DFT-r2SCAN predicts that hafnium-site strontium in baddeleyite-type HfO$_2$ (in its lowest form at each charge) (remark: not checked against measurements) has a lowest principal value of the force dipole tensor at defect charge q = -2, Fermi level at the top of the valence band (positive when it dilates the crystal) of 12.9 eV, a second-largest principal value of the elastic dipole tensor P$_{ij}$ at q = -2 with the Fermi level at the valence band edge (positive sign for expansion) of 18.3 eV and a maximum eigenvalue of the elastic dipole tensor P$_{ij}$ for q = -2 and E$_F$ = E$_{VBM}$ (positive = expansive) of 26.6 eV.